{"formula": "C2N3Ti5", "sg": "#12", "case": "(100) facet, film 10.1 angstroms in thickness", "xc": "optB88-vdW", "work function [eV]": 3.45}
{"formula": "L11 CuNi", "case": "(11-20) facet, film 6.3 angstroms in thickness", "xc": "DFT (PBE)", "work function [eV]": 4.55}